Computed values

Formula & Symmetry & Case & Method & Remark & Net moment [μB per atom] \\
\hline
Co7Ni & Fm-3m & - & DFT (PBEsol) & - & 1.49 \\
Pd₆FeSb & P4/mmm & +3% biaxial strain in the (001) plane, other dimensions held & DFT (PBEsol) & - & 0.58 \\
Cr₂HfC₂ & R3̄m & on the lattice of HfW2C2 & r2SCAN meta-GGA & - & 0.98 \\
Au₅PtPdFe & Pmm2 & - & HSE06 hybrid DFT & not the ground state & 0.47 \\
PdIr₂CoY₂ & C2/m & - & HISS & not the ground state & 0.41 \\
C₄H₁₂CuN₂O₄ & P2₁/c & - & mTASK & doubtful: the run may have ended in a false, metastable or unconverged electronic or spin state & 0.04 \\
GaRhGd & P6̄2m & - & DFT (PBEsol) & - & 2.35 \\
Fe₃Sr₂O₅ & Cmmm & spins alternating (100) planes & DFT (PBEsol) & - & 0.00 \\
FeBi2F8 & C2/m & +1.5% biaxial strain in the (001) plane & DFT (PBEsol) & - & 0.36 \\
Au₅Pu & P6/mmm & - & DFT-LDA & - & 0.95 \\
C10H8Br2F2Sb2Ni & P-1 & - & DFT-LDA & - & 0.00 \\
Ni₉Fe₂Ge & P4/mmm & - & DFT-LDA & - & 0.83 \\
NiPt₄Fe₄ & I4/mmm & - & HSE06 hybrid DFT & - & 1.73 \\
Pd₃Cr & I4/mmm & - & r2SCAN meta-GGA & - & 0.85 \\
TaFePb₂O₆ & Pmm2 & +2% uniaxial strain along [001] & HSE12s & not the ground state & 0.50 \\
CoRhCl6 & R-3 & - & HSE06 hybrid DFT & - & 0.50 \\